| Formula | Symmetry | Functional | Mean distance from Na to its 3 nearest neighbours [Å] |
|---|---|---|---|
| K7NaO4 | Imm2 | hybrid DFT (HSE06) | 2.398 |